Calculated properties

BaCaZnSe3 in Cmcm, neutral Ca vacancy, 36-atom cell
functional: r²SCANh
computed largest eigenvalue gap in the neighborhood of the Fermi level: 2.362 eV
net spin magnetic moment per cell: 2 Bohr magnetons
largest local magnetic moment (spin contribution): 0.215 Bohr magnetons

Al₇P₆Sb in R3, germanium at the phosphorus position (site 2 of 2), site fraction 1/24
functional: r²SCAN+rVV10+SOC
computed largest eigenvalue gap in the neighborhood of the Fermi level: 1.249 eV
computed highest occupied to lowest unoccupied eigenvalue gap: 0.000 eV

Ge₇Si₇C₂ in P1
functional: PBE0
computed largest eigenvalue gap in the neighborhood of the Fermi level: 0.316 eV
computed highest occupied to lowest unoccupied eigenvalue gap: 0.316 eV

Pb₂GeBr₆ in P3̄1m, neutral antisite lead on the bromine sublattice, supercell size: 27 atoms
functional: r²SCAN+rVV10
computed largest eigenvalue gap in the neighborhood of the Fermi level: 0.949 eV
computed highest occupied to lowest unoccupied eigenvalue gap: 0.000 eV

AlGa₃P₂As₂ in Fmm2
functional: SCAN
computed largest eigenvalue gap in the neighborhood of the Fermi level: 1.520 eV
computed highest occupied to lowest unoccupied eigenvalue gap: 1.520 eV

SnSi₅ in P1
functional: GW (G₀W₀@HSE06)
computed largest eigenvalue gap in the neighborhood of the Fermi level: 0.696 eV
computed highest occupied to lowest unoccupied eigenvalue gap: 0.696 eV

MnRb₂Se₂ in Ibam, neutral rubidium self-interstitial, supercell size: 30 atoms
functional: SOGGA
remark: not the ground state; doubtful: the moment doesn't fit the electron count, so bands are partly filled on this k-mesh
computed largest eigenvalue gap in the neighborhood of the Fermi level: 1.042 eV
computed highest occupied to lowest unoccupied eigenvalue gap: 0.000 eV

Cd₅MgS₂Se₄ in R3, neutral cadmium vacancy (next to 4 Se), supercell size: 24 atoms
functional: B3LYP
remark: doubtful: the moment doesn't fit the electron count, so bands are partly filled on this k-mesh
computed largest eigenvalue gap in the neighborhood of the Fermi level: 1.469 eV
computed highest occupied to lowest unoccupied eigenvalue gap: 0.000 eV
net spin magnetic moment per cell: 1 Bohr magnetons
largest local magnetic moment (spin contribution): 0.445 Bohr magnetons

Al₂Ga₃CuO₈ in Imm2
functional: HSE06
remark: doubtful
computed largest eigenvalue gap in the neighborhood of the Fermi level: 1.152 eV

CsH₂SI in P2₁/m
functional: PBEsol0
computed largest eigenvalue gap in the neighborhood of the Fermi level: 5.400 eV
computed highest occupied to lowest unoccupied eigenvalue gap: 5.400 eV

Ge₁₃Si in R3, phosphorus at the germanium position (site 5 of 5), site fraction 1/52
functional: r2SCAN
computed largest eigenvalue gap in the neighborhood of the Fermi level: 0.368 eV
computed highest occupied to lowest unoccupied eigenvalue gap: 0.000 eV

InNaGe₂O₆ pyroxene
functional: HSE06
computed largest eigenvalue gap in the neighborhood of the Fermi level: 4.393 eV
computed highest occupied to lowest unoccupied eigenvalue gap: 4.393 eV